According to ωB97X-D3(BJ), gaseous GeH3Ph (name: phenylgermane) has a Ge–H distance (center to ligand) of 1.538 angstrom, a Ge–C distance (center to ligand) of 1.942 angstrom, a θ_min(C–Ge–H) of 109 deg, a widest angle at germanium between Ge–C and Ge–H bonds of 111 deg, a minimum bond angle θ(H–Ge–H) of 108 deg and a ∠(H–Ge–H)_max of 109 deg.